Crystal  Symmetry  Case  Method  Remark  Result
H-terminated Ge(110) (one H per top Ge atom) with 4.4 H per nm² replaced by Br  -  reaction H(surface) + 1/2 Br2(g) → Br(surface) + 1/2 H2(g), 1.36 nm² surface cell  r²SCAN+rVV10  this method missed its lab check on metals  integral reaction energy at this coverage, averaged from zero coverage -1.38 eV
tetragonal HfAl$_{3}$  I4/mmm, No. 139  free-standing (101) slab, 2.96 nm thick,, Al3Ti-type (D022), 33 atomic planes, Al termination on both sides, truncated 0.90 Å above the next Al layer, 300 K, transport direction [1$\bar{1}$$\bar{1}$]  RPBE on rescaled r²SCAN geometries  not checked against measurements; partly reconstructed from the ideal cut  ballistic conductance per unit width for a Fermi level shift of -0.2 eV 17.5 G₀/nm; ballistic conductance per unit width for a Fermi level shift of -0.1 eV 16.2 G₀/nm; ballistic conductance per unit width for a Fermi level shift of +0.1 eV 13.4 G₀/nm; ballistic conductance per unit width for a Fermi level shift of +0.2 eV 11.9 G₀/nm
bare ($\bar{1}$11) surface of monoclinic HfO$_{2}$  -  N atom (in C4H10N; bonded to 2 C, and to Hf of the surface) of the adsorbed product of the step SiH2(NEt2)2 → SiH2(NEt2)* + NEt2*, surface coverage 0.76 nm⁻²  PBEsol ΔSCF on r²SCAN+rVV10 geometries  not checked against measurements; the product may have lower forms  ΔE$_{B}$(N 1s) vs. N bonded to 2 C and Si in gas-phase SiH2(NEt2)2 -1.57 eV
gaseous NHCl  -  name: chlorohydridonitrogen  G0W0@ωB97X-D3(BJ)//ωB97X-D3(BJ)  not checked against measurements  IE of occupied level 7, numbered from the top with degenerate levels merged 14.9 eV; IE of occupied level 8, numbered from the top with degenerate levels merged 16.8 eV; IE of occupied level 9, numbered from the top with degenerate levels merged 17.2 eV; IE of occupied level 10, numbered from the top with degenerate levels merged 23.2 eV; IE of occupied level 11, numbered from the top with degenerate levels merged 24.1 eV; IE of occupied level 12, numbered from the top with degenerate levels merged 29.2 eV
silicon-rich hydrogenated amorphous silicon nitride (SiN:H) with 13% H (modelled as Si52N56H16)  -  one NH3 molecule, at one cell's bottleneck, centred 1.74 Å from the nearest atom of the undisturbed glass, closest contact H to N 1.57 Å, at the transition state  r²SCAN+rVV10  the glass is a bond-switching model; for the intact gas, which may also react with the glass; the gas reacts beyond the saddle; a lower path may be missing  harmonic vibrational frequency of the guest's highest mode with the glass atoms frozen 3410 1/cm; 2nd largest harmonic wavenumber of the guest species with the host immobilized 3330 1/cm; 3rd highest guest harmonic frequency in the frozen-host approximation 2550 1/cm; ω$_{harm}$ of the guest (4th highest mode, fixed host) 1680 1/cm; ω$_{harm}$ of the guest (5th highest mode, fixed host) 1460 1/cm; ω$_{harm}$ of the guest (6th highest mode, fixed host) 1370 1/cm
amorphous indium gallium zinc oxide with an atomic ratio of In:Ga:Zn = 2:1:3  -  O atom (neighbours Ga at 1.92 Å (which has 5 O), Zn at 1.98 Å (5 O), Zn at 1.98 Å (4 O), Ga at 2.14 Å (4 O); 2.7 Å from the defect) at an O vacancy (charge 0; the missing O was bonded to 1 In, 1 Ga and 2 Zn; nearest metals Ga at 1.7 Å, In at 1.9 Å, Zn at 2.0 Å, Zn at 2.6 Å and Ga at 2.8 Å)  r²SCAN with a full core hole  such values missed their lab check; a learned potential made the glass; it may ionize in a larger cell  chemical shift of the O K absorption edge onset vs. the same atom with the defect absent 0.03 eV; O K-edge absorption centroid shift relative to the same atom without the defect 0.13 eV
amorphous indium gallium zinc oxide with an atomic ratio of In:Ga:Zn = 1:4:1  -  In atom (bonded to 5 O; 2.84 Å from the defect) at interstitial H (charge -1; as H on metal; nearest metals In at 1.8 Å, Ga at 2.2 Å, Ga at 2.5 Å, Ga at 2.7 Å and In at 2.8 Å)  DFT (r2SCAN)  not checked against measurements; a learned potential made the glass; usually not the lowest form at this charge; includes a lasting rearrangement of the glass; without the cell's charged background, about 0.2 eV higher per unit of positive charge; with the core hole its sign may differ  ΔE$_{B}$(In 1s, initial state) with respect to the pristine-film In average 0.14 eV; ΔE$_{B}$(In 1s, initial state) with respect to the same site in the defect-free cell 0.01 eV
W–O bond cleavage in WO$_{2}$(OH)-OWO$_{2}$OH (WO$_{3}$ cluster model) by two HF molecules in aqueous solution  -  3 additional explicit water molecules, 1 M pre-associated etchant, alternative to the lowest pathway found, incoming group binds to the metal first  r²SCAN-D4/SMD//B3LYP-D4  this method missed its lab check; rough, as a constrained structure stands in for a saddle; the metal has fewer neighbors than in many solids, so may react far more easily than its film; the metal may hold too few waters; ωB97M-V's barriers on metals are below measured ones; forms with a further bridge, which can be much lower, were left out  Gibbs free energy of activation ΔG‡ at 25 °C for the greatest climb from the reactants or any previously reached minimum 53.2 kJ/mol